Computed values

When Ca$_{4}$P$_{2}$Te (100) (space group I$\bar{4}$2d) (a half layer of Te termination above 2 Ca) is calculated with r2SCAN+rVV10, the surface energy σ is 0.84 J/m². When the (111) surface of NpH2 (space group Fm-3m) (ending in H over Np) is calculated with DFT-r2SCAN, the surface energy σ is 0.80 J/m².